Simulation summary

Q: What does MACE-MPA-0 (machine-learned potential) give for ZnMg₃Cd₂O₆ (space group Cm, no. 8)?
A: The shear modulus (Hill average) is 31.31 GPa, the Young's modulus (Hill average) is 84.96 GPa, the highest zone-centre vibration of the computed cell is 550.7 cm⁻¹, the energy of mixing from CdZn2O3 and CdMg2O3 in the Cm structure is -4.428 meV/atom, the Poisson's ratio (Hill average) is 0.357 and the longitudinal speed of sound in a polycrystal is 5.498 km/s.

Task: estimate the PET-OMAD-S (machine-learned potential) result for InAlSc₄N₆ (space group Cm, no. 8).
Answer: shear modulus (Hill average) 134.1 GPa, Young's modulus (Hill average) 329.6 GPa, highest zone-centre vibration of the computed cell 668.8 cm⁻¹ and energy of mixing from Sc5InN6 and Al5InN6 in the C2/m structure 44.41 meV/atom

Q: What does MACE-MPA-0+D3(BJ) (machine-learned potential) give for CdZnMg₂Cl₈ (space group P1̄, no. 2)?
A: The shear modulus (Hill average) is 15.73 GPa, the Young's modulus (Hill average) is 39.75 GPa, the highest zone-centre vibration of the computed cell is 307.8 cm⁻¹ and the energy of mixing from MgCdCl4 and MgZnCl4 in the C2/m structure is 3.590 meV/atom.

Task: estimate the PET-OMat-S (machine-learned potential) result for Pt3CoSi4 (space group Cm).
Answer: shear modulus (Hill average) 76.53 GPa, Young's modulus (Hill average) 201.0 GPa, highest zone-centre vibration of the computed cell 421.4 cm⁻¹, Poisson's ratio (Hill average) 0.313, longitudinal speed of sound in a polycrystal 5.081 km/s and transverse speed of sound in a polycrystal 2.650 km/s